DFT (r2SCAN) run on NiSi2 in Fm-3m, F trapped at a vacancy of Si, F next to 1 Si and 1 Ni finished: nearest F–Si separation = 1.69 Å, nearest F–Ni separation = 2.05 Å, F offset from the closest perfect-lattice Si position (a vacancy) = 1.13 Å